First-principles data

Formula  Space group  Functional  Mean distance from Cd to its 4 nearest neighbours [Å]
ordered Mg0.25Zn0.25Cd0.5O  Amm2  DFT (r2SCAN)  2.203
CdAgAsS3  Cc  DFT (r2SCAN)  2.582